{"compound": "C18H14CuN8O8S2", "space_group": "P-1", "method": "r2SCAN+rVV10", "electric field gradient Vzz at Cu [×10²¹ V/m²]": -9.26, "EFG asymmetry parameter η at the Cu site": 0.39, "absolute value of the nuclear quadrupole coupling constant of copper [MHz]": 49.3, "highest nuclear quadrupole resonance frequency of copper [MHz]": 25.3, "electric field gradient Vzz at S [×10²¹ V/m²]": 18.4, "EFG asymmetry parameter η at the S site": 0.71}
{"compound": "ScMgZn₃", "space_group": "Cmcm", "method": "r2SCAN", "ħω_p [eV]": 4.66, "vF,rms [×10⁵ m/s]": 5.57, "ρ0 × λ [×10⁻¹⁶ Ω m²]": 13.7, "lowest plasma frequency ωp [eV]": 2.88, "maximum plasma frequency [eV]": 6.19, "best-axis ρλ [×10⁻¹⁶ Ω m²]": 8.59}
{"compound": "La2PdZn3Ga4", "space_group": "P-4m2", "method": "r2SCAN", "Fermi-level DOS projected onto La 5d orbitals (per eV per La atom)": 0.69, "Fermi-level DOS projected onto La 4f orbitals (per eV per La atom)": 0.082, "Fermi-level DOS projected onto Pd 4d orbitals (per eV per Pd atom)": 0.27, "Fermi-level DOS projected onto Zn 3d orbitals (per eV per Zn atom)": 0.015, "Fermi-level DOS projected onto Ga 4s orbitals (per eV per Ga atom)": 0.045, "Fermi-level DOS projected onto Ga 4p orbitals (per eV per Ga atom)": 0.36}
{"compound": "Ti₆NiSb₂", "space_group": "P-62m", "method": "r2SCAN", "shortest Ti–Ni bond length [angstrom]": 2.44, "shortest Ti–Sb bond length [angstrom]": 2.82}
{"compound": "Fr₂VAs₂", "space_group": "Ibam", "method": "r2SCAN+rVV10", "valence-band separation Ev1 − Ev2 within the VBM spin channel [eV]": 0.10}
{"compound": "Sr₂SiS₈O₂₈", "space_group": "P2₁/c", "method": "r2SCAN", "ΔE_hull [meV/atom]": 0.0, "E_coh per atom [eV per atom]": 4.58, "mass per unit volume [g/cm3]": 2.71}
{"compound": "ErRu₂Ge₂", "space_group": "I4/mmm", "method": "r2SCAN", "second-order elastic constant C11 [GPa]": 239, "second-order elastic constant C12 [GPa]": 119, "second-order elastic constant C13 [GPa]": 106, "second-order elastic constant C33 [GPa]": 232, "second-order elastic constant C44 [GPa]": 54.4, "second-order elastic constant C66 [GPa]": 93.2}
{"compound": "Au₄InBiSb₂", "space_group": "I4/mmm", "method": "r2SCAN", "maximum ρλ over the transport axes [×10⁻¹⁶ Ω m²]": 10.6}
{"compound": "LaMnC2", "space_group": "Cc", "method": "r2SCAN", "average QTAIM charge of La [e]": 1.61, "average QTAIM charge of Mn [e]": 0.61, "average QTAIM charge of C [e]": -1.11}
{"compound": "Fe₄CoGa", "space_group": "P4/mmm", "method": "r2SCAN", "Fermi-level DOS projected onto Fe 3d orbitals (per eV per Fe atom)": 0.55, "Fermi-level DOS projected onto Co 3d orbitals (per eV per Co atom)": 0.37, "Fermi-level DOS projected onto Ga 4s orbitals (per eV per Ga atom)": 0.039, "Fermi-level DOS projected onto Ga 4p orbitals (per eV per Ga atom)": 0.19}
{"compound": "Y₄AlSeS₂", "space_group": "P2/m", "method": "r2SCAN", "shear modulus G [GPa]": 46.5, "E [GPa]": 116, "Poisson's ratio ν": 0.25, "mass per unit volume [g/cm3]": 4.66, "hydrostatic bulk modulus [GPa]": 75.9, "universal anisotropy factor AU": 1.1}
{"compound": "SrGaGe", "space_group": "Imm2", "method": "r2SCAN", "volume-normalised absorption cross-section of a small spherical particle in water over 400–700 nm [μm²/μm³]": 13, "volume-normalised absorption cross-section of a small spherical particle in water over 700–1350 nm [μm²/μm³]": 11}
{"compound": "Li₆Bi₂O₇", "space_group": "P2₁/c", "method": "r2SCAN", "ħω_p [eV]": 0.81, "vF,rms [×10⁵ m/s]": 3.54, "ρ0 × λ [×10⁻¹⁶ Ω m²]": 285, "lowest plasma frequency ωp [eV]": 0.28, "maximum plasma frequency [eV]": 1.26, "best-axis ρλ [×10⁻¹⁶ Ω m²]": 125}
{"compound": "V₂FeCoP₂", "space_group": "Pmc2₁", "method": "r2SCAN", "per-atom electron population of the occupied P(3p) states": 3.7, "DOS-weighted average of E − EF over occupied P 3p states [eV]": -5.72}
{"compound": "Tl₂SnTeSe", "space_group": "P2₁/m", "method": "r2SCAN+rVV10", "Fermi-level DOS projected onto Tl 6s orbitals (per eV per Tl atom)": 0.007, "Fermi-level DOS projected onto Tl 6p orbitals (per eV per Tl atom)": 0.035, "Fermi-level DOS projected onto Sn 5s orbitals (per eV per Sn atom)": 0.017, "Fermi-level DOS projected onto Sn 5p orbitals (per eV per Sn atom)": 0.043, "Fermi-level DOS projected onto Te 5s orbitals (per eV per Te atom)": 0.011, "Fermi-level DOS projected onto Te 5p orbitals (per eV per Te atom)": 0.025}
{"compound": "NaCeP₂Se₆", "space_group": "P2₁/c", "method": "r2SCAN+rVV10", "valence-band separation Ev1 − Ev2 within the VBM spin channel [eV]": 0.00, "energy offset to the valence-band maximum of the other spin channel [eV]": 0.69}
{"compound": "AuInO₂", "space_group": "P6₃/mmc", "method": "r2SCAN", "formation enthalpy [eV per atom]": -1.17}
{"compound": "YbAuGaAl₂", "space_group": "I4mm", "method": "r2SCAN", "average interband ε₂ between 800 and 2500 nm": 32}
{"compound": "URh3B", "space_group": "Pm-3m", "method": "r2SCAN", "DOS at the Fermi level [per eV per atom]": 0.77}
{"compound": "Ra₂CeO₄", "space_group": "Pbam", "method": "r2SCAN", "conduction-band effective mass [mₑ]": 48.00}
{"compound": "Hf₄Ni₃Pt", "space_group": "Pmm2", "method": "r2SCAN", "second-order elastic constant C44 [GPa]": 90.3, "second-order elastic constant C55 [GPa]": 8.9, "second-order elastic constant C66 [GPa]": 93.6}
{"compound": "SiBrCl", "space_group": "Cc", "method": "r2SCAN", "r2SCAN band gap without spin-orbit coupling [eV]": 2.08}
{"compound": "NiAs-type MgTe", "method": "r2SCAN+rVV10", "hydrostatic pressure coefficient of the energy gap [meV/GPa]": 2.5, "calculated dE_g/d ln V [eV]": -0.13, "calculated volume deformation potential of the minimum direct band gap [eV]": -6.80, "hydrostatic bulk modulus [GPa]": 51.8}
{"compound": "Sr₃In₃Al₂", "space_group": "Cmcm", "method": "r2SCAN", "volume-normalised absorption cross-section of a small spherical particle in water over 400–700 nm [μm²/μm³]": 13, "volume-normalised absorption cross-section of a small spherical particle in water over 700–1350 nm [μm²/μm³]": 4.5}